Calculated properties

With r2SCAN, we obtain for tetragonal BaO₂ (I4/mmm) (+3% shear strain between [110] and [001]) a nearest-neighbor distance averaged over all atoms of 1.889 Å and a longest Ba–neighbour distance in the first coordination sphere of 2.797 Å.

With PBEsol, we obtain for InAlN2 (R3m) (+3% biaxial strain in the (0001) plane, other dimensions held) a nearest-neighbor distance averaged over all atoms of 1.984 Å, a shortest N–neighbor distance in the first coordination shell of 1.883 Å and a longest N–neighbour distance in the first coordination sphere of 2.204 Å.

Calculations on LuPd₂Pb (Fm3̄m) (on the lattice of LuPd2Sn) with PBEsol yield a nearest-neighbor distance averaged over all atoms of 2.867 Å and an average nearest-neighbor distance at the 8-coordinate Pb site of 2.867 Å.

Calculations on 3R-CuGaO₂ (+2% biaxial strain in the (0001) plane, other dimensions held) with PBEsol yield a nearest-neighbor distance averaged over all atoms of 1.896 Å, a shortest O–neighbor distance in the first coordination shell of 1.855 Å and a longest O–neighbour distance in the first coordination sphere of 2.018 Å.

With PBEsol, we obtain for TiVB2 (P4/mmm) (on the lattice of TiVC2) a nearest-neighbor distance averaged over all atoms of 2.096 Å and an average nearest-neighbor distance at the 6-coordinate B site of 2.101 Å.

Calculations on zinc-blende AlAs (F4̄3m) (+2% biaxial strain in the (111) plane, other dimensions held) with PBEsol yield a nearest-neighbor distance averaged over all atoms of 2.478 Å, a shortest As–neighbor distance in the first coordination shell of 2.478 Å and a longest As–neighbour distance in the first coordination sphere of 2.498 Å.

Calculations on BeTe (F4̄3m) (+3.6% biaxial strain in the (110) plane, other dimensions held) with PBEsol yield a nearest-neighbor distance averaged over all atoms of 2.470 Å, a shortest Te–neighbor distance in the first coordination shell of 2.470 Å and a longest Te–neighbour distance in the first coordination sphere of 2.505 Å.

With PBEsol, we obtain for Ag (Fm-3m) (+4.5% shear strain between [001] and [110]) a nearest-neighbor distance averaged over all atoms of 2.820 Å, a shortest Ag–neighbor distance in the first coordination shell of 2.820 Å and a longest Ag–neighbour distance in the first coordination sphere of 2.911 Å.